Calculated properties

DFT-HSE06 run on half-Heusler TiPtGe, biaxially strained by +1.6% in the (001) plane finished: calculated bandgap = 1.50 eV
DFT-PBE run on CdZn2O3 (P3m1) finished: a-axis length = 3.373 angstrom, lattice parameter c = 16.70 angstrom, mass density = 5.877 g/cc, ⟨dNN⟩ = 2.021 angstrom, shortest Cd nearest-neighbour distance = 2.168 angstrom, d_max from Cd to its first coordination shell = 2.228 angstrom
DFT-HSE06 run on AlB3P4 (Pmm2), at 1.5 GPa finished: calculated bandgap = 0.52 eV
DFT-PBE run on Nb2RuIrO8 (Cmmm), -3% uniaxial strain along [010] finished: DOS near EF (about ±0.4 eV) = 0.470 states/eV per atom, DOS spin polarization near EF = -18.94 %, largest atomic spin magnetic moment = 0.486 Bohr magnetons, strain energy Es = 12.80 meV atom⁻¹, σ (uniaxial, tension positive) = -11.95 GPa
PET-OMat-S (machine-learned potential) run on Pb3Hg2S3Se2 (No. 160) finished: softest optical mode frequency at q = 0 (negative if unstable) = -113.9 1/cm
MACE-MPA-0 (machine-learned potential) run on AgVS2 (No. 12) finished: Debye temperature from elastic constants = 312.2 K
LAK run on LiFeNb2O6 (Pmm2), at 8 GPa finished: total magnetic moment per atom = 0.30 μB/atom
DFT-PBE run on HfZrN2 (No. 123) finished: mean atomic volume = 11.9 A^3/atom
SCAN run on tin(IV) sulfide (SnS2) (No. 227) finished: calculated minimum direct energy gap = 1.504 eV [experiment: SnS2 (CdI2 type, P-3m1): smallest direct gap = 2.88 eV (single crystal, forbidden direct transitions, optical absorption)]
HSEsol run on Ba2TiSnO6 (No. 123) finished: calculated minimum direct energy gap = 3.309 eV
PBE0@PBE run on Al6Se5S, 2D sheet finished: E_vac − E_CBM = 3.36 eV
PET-MAD-S 1.6+D3(BJ) (machine-learned potential) run on BiPSeTe2 (No. 160) finished: mean atomic volume = 28.1 A^3/atom